Simulation summary

Compound  Symmetry  Method  Remark  Energy of mixing from KPH and KAsH in the P1 structure [meV/atom]
K2AsPH2  P1  AM05  doubtful: it includes the strain energy of another functional's geometry  6.021